Computed values

Compound & Space group & Case & Functional & Result \\
\hline
TaRu8 & I4/mmm & -0.5% uniaxial strain along [001] & PET-OMat-S (machine-learned potential) & mean atomic volume 14.3 A^3/atom \\
lanthanum rhodium hydride (LaRhH$_{6}$) & R$\bar{3}$m & - & optB86b-vdW & formation energy per atom -0.47 eV/atom \\